{"compound": "H2O adsorbed on H-terminated Si(100)-(2×1) with one H per dimer atom", "system": "molecularly adsorbed at 0.85 per nm²", "method": "HSE06-D3//r²SCAN+rVV10", "remark": "not checked against measurements", "adsorption energy (negative if bound) [eV]": -0.23}
{"compound": "SiMe3Cl adsorbed on amorphous SiO2 with 2.1 OSiMe3 and 2.1 OH per nm²", "system": "molecularly adsorbed at 0.69 per nm²", "method": "r²SCAN+rVV10", "remark": "not checked against measurements; one small patch, and a learned potential made the glass", "adsorption energy (negative if bound) [eV]": -0.54}
{"compound": "C2H6/CoSi2(110) with mixed Co/Si termination", "method": "r²SCAN+rVV10//rev-vdW-DF2", "remark": "the same calculation in rev-vdW-DF2 missed its lab check", "adsorption energy (negative if bound) [eV]": -0.31, "formation energy (against CH4(g) and H2(g)) [eV]": 0.50}
{"compound": "SiH4 adsorbed on H-terminated Ge(100)-(2×1) with one H per dimer atom", "system": "molecularly adsorbed at 0.78 per nm²", "method": "RPBE-D3//r²SCAN+rVV10", "remark": "not checked against measurements", "adsorption energy (negative if bound) [eV]": -0.19}
{"compound": "Al(CH2CHCH2)I2/RhAl(110) with mixed Al/Rh termination", "method": "optB88-vdW//rev-vdW-DF2", "remark": "the same calculation in rev-vdW-DF2 missed its lab check; some starts fell apart, so it may be short-lived", "adsorption energy (negative if bound) [eV]": -3.42, "formation energy (against Al(s), CH4(g), HI(g) and H2(g)) [eV]": -2.22}
{"compound": "NH3 on the clean SrO-terminated tetragonal SrTiO3(001) surface", "system": "molecularly adsorbed at 0.83 per nm²", "method": "RPBE-D3//r²SCAN+rVV10", "remark": "the real surface's reconstruction is left out", "adsorption energy (negative if bound) [eV]": -0.63}
{"compound": "acetylacetone (enol) adsorbed on fluorinated monoclinic HfO2(-111), with 18.3 F per nm²", "system": "molecularly adsorbed at 0.76 per nm²", "method": "r²SCAN+rVV10", "remark": "not checked against measurements; the surface is metastable, as it has a lower form; a bond of the surface opens", "adsorption energy (negative if bound) [eV]": -1.54}
{"compound": "O3 adsorbed on Rh(111) precovered with 1.3 acac per nm²", "system": "1.57 nm² cell, acac: acetylacetonate", "method": "r²SCAN+rVV10//rev-vdW-DF2", "remark": "the same calculation in rev-vdW-DF2 missed its lab check on clean surfaces; the energy of spin polarization is rev-vdW-DF2's; an adsorbed state may be short-lived; only a state on top of the layer, and a chemisorbed one may have been missed; it may split as it lands; the slab's lower magnetic state isn't used", "adsorption energy (negative if bound) [eV]": -0.52}
{"compound": "N2 adsorbed on 4H-SiC(0001), with one OH on each top Si atom", "system": "coverage 1.02 per nm², intact", "method": "HSE06-D3//r²SCAN+rVV10", "remark": "not checked against measurements; an idealized termination", "adsorption energy (negative if bound) [eV]": -0.11}
{"compound": "NEt3 adsorbed on β-Si3N4(0001) with 6.0 NH2 and 6.0 NH per nm²", "system": "molecularly adsorbed at 0.67 per nm²", "method": "ωB97M-V//r²SCAN+rVV10", "remark": "not checked against measurements", "adsorption energy (negative if bound) [eV]": -0.62}
{"compound": "Pt(MeCp)Me3 adsorbed on bare α-Al2O3(0001)", "system": "molecularly adsorbed at 0.73 per nm²", "method": "rev-vdW-DF2//r²SCAN+rVV10", "remark": "not checked against measurements", "adsorption energy (negative if bound) [eV]": -1.12}
{"compound": "Al(CH3CH(CH2)CH3)2(iPr-amd) adsorbed on Al/Co-terminated CoAl(110)", "system": "iPr-amd: N,N'-diisopropylacetamidinate", "method": "optB88-vdW//rev-vdW-DF2", "remark": "the same calculation in rev-vdW-DF2 missed its lab check", "adsorption energy (negative if bound) [eV]": -1.45, "formation energy (against Al(s), CH4(g), NH3(g) and H2(g)) [eV]": 8.67}
{"compound": "Ti(OMe)4 adsorbed on bare anatase TiO2(101)", "system": "molecularly adsorbed at 0.86 per nm²", "method": "r²SCAN+rVV10", "remark": "not checked against measurements; counts from the monomer, though the vapour can be largely dimers", "adsorption energy (negative if bound) [eV]": -2.68}
{"compound": "SnMe4 adsorbed on bare Cu(111)", "system": "molecularly adsorbed at 1.14 per nm²", "method": "vdW-DF2", "remark": "the same calculation in r2SCAN+rVV10 missed its lab check", "adsorption energy (negative if bound) [eV]": -0.38}
{"compound": "O2(ads) on Si0.5Ge0.5(100)-(2×1)-Cl, with two Cl per dimer, one on each atom", "system": "molecularly adsorbed at 0.82 per nm²", "method": "ωB97M-V//r²SCAN+rVV10", "remark": "not checked against measurements; one random arrangement of the alloy; at best metastable, as a reacted form is lower in r2SCAN+rVV10; a bond of the surface opens", "adsorption energy (negative if bound) [eV]": -0.90}
{"compound": "H2S adsorbed on GaAs(100)-(2×2), ending in As dimers with one H each", "system": "coverage 0.78 per nm², intact", "method": "HSE06-D3//r²SCAN+rVV10", "remark": "not checked against measurements", "adsorption energy (negative if bound) [eV]": -0.40}